PET-OMAD-S+D3(BJ) (machine-learned potential) gives ordered Ge0.5Si0.5C in R3m, no. 160 (external pressure of 5 GPa) a cell volume per atom of 11 Å^3/atom.

DFT-PBEsol gives SrCsH2F in P4/mmm, no. 123 (under biaxial strain of +3% in the (001) plane) a cell volume per atom of 23 Å^3/atom.